Simulation summary

compound & symmetry & theory & average DOS within approximately ±0.2 eV of the Fermi level [states/eV per atom] \\
\hline
HfZrN2 & P-6m2 & rVV10 & 0.269 \\